Calculated properties

Ba1 O5 Sn2 (space group No. 71); r2SCAN; volume: 13.6 Å^3/atom
BaCuFeF6 (space group R-3m); r2SCAN+U (remark: the magnetic order is undecided); magnetization M: 0.56 Bohr magnetons per atom
N3 Sc2 Ti1 (space group No. 139); isotropic Eliashberg theory in r2SCAN; superconducting critical temperature T<sub>c</sub> (isotropic Migdal–Eliashberg, r2SCAN): 1.3 K
Co3 Mn1 Se4 (space group No. 8); r2SCAN+rVV10; enthalpy of formation: -0.35 eV atom⁻¹
Fe2 Ni1 Sb2 (space group No. 187); r2SCAN; enthalpy of formation: 0.08 eV atom⁻¹
Ge6 Sr1 (space group No. 166); r2SCAN+rVV10; volume: 23.8 Å^3/atom
TiNbVIn (space group P4/mmm); r2SCAN; enthalpy of formation: -0.13 eV atom⁻¹
Ca1 Mn1 N2 (space group No. 14); r2SCAN; bulk modulus B<sub>0</sub>: 83 GPa
VNi3P3 (space group Pbam); PBEsol; volume: 12.1 Å^3/atom
MgCO<sub>3</sub>·5H<sub>2</sub>O (space group No. 2); r2SCAN+rVV10; volume: 7.8 Å^3/atom
Fe1 O3 Y1 (space group No. 185); r2SCAN; magnetization allowing for noncollinear spins: 0.00 T; net moment per magnetic atom from an unconstrained noncollinear calculation: 0.00 μ_B
Ir1 Mn1 Ni1 Sn1 V4 (space group No. 47); r2SCAN; volumetric mass density: 9.19 g cm⁻³; energy above the lowest-energy combination of other phases: 124 meV per atom; cohesive energy per atom: 4.89 eV atom⁻¹; electronic density of states at the Fermi level N(E<sub>F</sub>): 0.49 per eV per atom
Bi2Mn2O3Se2 (space group I4/mmm); r2SCAN; enthalpy of formation: -1.20 eV atom⁻¹
Ag1 N1 S1 Zr1 (space group No. 31); r2SCANh; volume: 17.5 Å^3/atom
Ir1 O3 Ru1 (space group No. 2); r2SCAN; maximum local magnetic moment: 0.76 μ_B; saturation magnetization: 0.00 T; absolute value of the spin polarization at E<sub>F</sub>: 1 %
Zn5 Zr1 (space group No. 191); r2SCAN; calculated energy gap: 0.00 eV